Computed values

crystal	space group	method	bulk modulus K [GPa]
trigonal NbMo₂	P3̄m1	DFT-PBEsol	247
cubic KTaSe₃	Pm3̄m	PET-MAD-S 1.6 (machine-learned potential)	72
cubic Li₂AuGa	F4̄3m	DFT-PBEsol	70
cubic ordered PbTe₀.₇₅Se₀.₂₅	Pm3̄m	DFT (LDA)	52